Computed values

1. single Co atom adsorbed on Ag(110): PBEsol (remark: the same calculation in r2SCAN+rVV10 missed its lab check on metal adatoms; the adatom is metastable, as it's lower once it enters or rearranges the surface) energy of adsorption from the free atom (negative for stable adsorption) -3.526 eV
2. single Au atom adsorbed on Cu(110): r²SCAN+rVV10 (remark: this method missed its lab check on metal adatoms) energy of adsorption from the free atom (negative for stable adsorption) -4.029 eV
3. a single Ni adatom on Pd(111): r²SCAN+rVV10 (remark: this method missed its lab check on metal adatoms; the slab's magnetism may be an artefact) energy of adsorption from the free atom (negative for stable adsorption) -3.790 eV
4. single W adatom on one layer of pseudomorphic Ir on Rh(111): RPBE (remark: the same calculation in r2SCAN+rVV10 missed its lab check on metal adatoms; the added element's arrangement is assumed) energy of adsorption from the free atom (negative for stable adsorption) -6.318 eV
5. a single Au adatom on Au(111) under 3% of biaxial tension: PBEsol (remark: the same calculation in r2SCAN+rVV10 missed its lab check on metal adatoms) energy of adsorption from the free atom (negative for stable adsorption) -3.073 eV
6. single S atom adsorbed on Al(100): PBEsol (remark: not checked against measurements) energy of adsorption from the free atom (negative for stable adsorption) -5.174 eV
7. one Ag atom adsorbed on the Pt(111) slab with an applied equibiaxial tensile strain of 3%: RPBE (remark: the same calculation in r2SCAN+rVV10 missed its lab check on metal adatoms; the program warned about an electronic state) energy of adsorption from the free atom (negative for stable adsorption) -2.202 eV
8. a single Y adatom on Ir(111): RPBE (remark: the same calculation in r2SCAN+rVV10 missed its lab check on metal adatoms) energy of adsorption from the free atom (negative for stable adsorption) -5.966 eV
9. single W atom adsorbed on Mo(211): r²SCAN+rVV10 (remark: this method missed its lab check on metal adatoms; the adatom is metastable, as it's lower once it enters or rearranges the surface; the slab's magnetism may be an artefact) energy of adsorption from the free atom (negative for stable adsorption) -6.768 eV
10. single S adatom on clean InP(110): PBEsol (remark: not checked against measurements; probably depends on the cell's size) energy of adsorption from the free atom (negative for stable adsorption) -3.507 eV
11. single adsorbed tungsten atom on a pseudomorphic tungsten double layer supported on Ta(110): r²SCAN+rVV10 (remark: this method missed its lab check on metal adatoms; the added element's arrangement is assumed) energy of adsorption from the free atom (negative for stable adsorption) -6.763 eV
12. single Bi atom adsorbed on Ru(101̄0): RPBE (remark: the same calculation in r2SCAN+rVV10 missed its lab check on metal adatoms; the program warned about an electronic state; the slab's magnetism may be an artefact) energy of adsorption from the free atom (negative for stable adsorption) -4.074 eV